Crystal & Case & Functional & Remark & Result \\
\hline
6-layer WSe2 with stacking sequence AbA-BcB-AbA-BcB-CaC-BcB & site order: bottom to top, uppercase = anion & r2SCAN+rVV10 & not checked against measurements & ΔV (electrostatic potential averaged over atomic sites, layer 5 − layer 4, counted from the bottom) -48.1 mV; interlayer electron transfer from layer 4 up to layer 5 1.47 ×10¹² cm⁻²; ΔV (electrostatic potential averaged over atomic sites, layer 6 − layer 5, counted from the bottom) 38.9 mV; interlayer electron transfer from layer 5 up to layer 6 -1.37 ×10¹² cm⁻² \\
amorphous GeO2 & reaction Ge-O + HCl → Ge-Cl + H-O of one molecule with one Ge-O bond, at one 1.74 Å bond picked as typical, with the attacked Ge bonded to 4 O, and the leaving O to 2 Ge at an angle of 127° to the bond & r2SCAN+rVV10 & a learned potential made the glass; the attacked bond doesn't fully break & calculated Γ-point band gap of the product supercell 3.30 eV \\